DFT results

- TiAu2Zn2 (Cmcm), (010) surface, 8.6 Å film: PBEsol surface energy per unit area 1.28 J/m2
- SrAu3Ge (C2/m): PBEsol average DOS within approximately ±0.4 eV of the Fermi level 0.381 states/eV per atom
- HfCo4Ge6 (I-42m): WC average DOS within approximately ±0.4 eV of the Fermi level 0.519 states/eV per atom
- HfNb2Ge (Cmcm), (001) facet, t_film = 4.1 Å: HSE06 work function 4.10 eV
- B8 aluminum phosphide, (10-10) facet, t_film = 15.5 Å: HSE12 (remark: doubtful: it includes the strain energy of another functional's geometry) surface energy per unit area 1.22 J/m2
- Cd4LaGd3Pd8 (Pm-3m): PBEsol calculated energy band gap 0.00 eV
- Pd2NiAu (R-3m), (11-20) surface, 5.5 Å film: HSE06 calculated energy band gap 0.00 eV
- SnGe2 (Imma), (001) facet, 12.0 Å film with H-terminated surfaces: optB88-vdW conduction band minimum below the vacuum level 4.43 eV
- Au4Ag3CdIn (Cm): SevenNet-l3i5 (machine-learned potential) bulk elastic modulus 100 GPa
- Mg6ZnAl (Cmmm): r2SCAN cell volume per atom 20.1 A^3/atom
- Li2AgAsS4 (I-42m), (100) surface, 11.1 Å film: HSE06 calculated minimum direct band gap 2.387 eV
- MoO3-II (P21/m), Zr substituting for Mo, 1 in 8: r2SCAN total magnetic moment per cell 2 μB, highest spin moment of any atom 1.536 μB
- SrGa2Si2 (P-3m1): LDA (remark: doubtful: it includes the strain energy of another functional's geometry) formation energy from the elements -0.28 eV atom⁻¹
- ordered AlAs0.6Sb0.4 (R3m), (11-20) facet, t_film = 8.3 Å: r2SCAN surface energy per unit area 0.68 J/m2
- Co2Al5 (P6_3/mmc), Fe on the Co site (Fe_Co) (6-fold site), 1 out of 8: PBEsol average DOS within approximately ±0.4 eV of the Fermi level 0.383 states/eV per atom
- TiCuAl6 (Cmmm): r2SCAN cell parameter a 5.553 Å, unit-cell edge length b 8.125 Å, c lattice constant 5.427 Å
- TiHf2S6 (P-31m), two-dimensional crystal, 1 monolayer: r2SCAN ionization potential (IP) 6.52 eV
- AlPt13Pd2 (Amm2), closely spaced impurity pair: BEEF-vdW average DOS within approximately ±0.4 eV of the Fermi level 1.239 states/eV per atom
- Ti3Ni2Si4 (C2/m), Fe on the Ni site (Fe_Ni), 1 out of 8: PBEsol average DOS within approximately ±0.4 eV of the Fermi level 0.568 states/eV per atom
- MnSbTe (P3m1), two-dimensional crystal, 1 monolayer: HSE06 average DOS within approximately ±0.2 eV of the Fermi level 0.436 states/eV per atom, spin polarization P close to the Fermi level 41.95 %, highest spin moment of any atom 3.909 μB
- YRh2GaSi (P4/nmm), (100) surface, 4.1 Å film: AM05 work function 3.83 eV
- Pd3AgAu4In4 (P3m1): AM05 average DOS within approximately ±0.4 eV of the Fermi level 0.334 states/eV per atom
- GaAl3N2As2 (P3m1), Si on the As site (Si_As) (next to 4 Al), 1 out of 8: r2SCAN cell parameter a 3.528 Å, c lattice constant 11.98 Å, doped-site bond distance d_avg, averaged over the 4 nearest neighbours 2.372 Å, per-atom volume change ΔV/V_0 -0.570 %
- Hf2Ge (I4/mcm), Ru on the Hf site (Ru_Hf), 1 out of 16: r2SCAN substitution energy E_sub 1.38 eV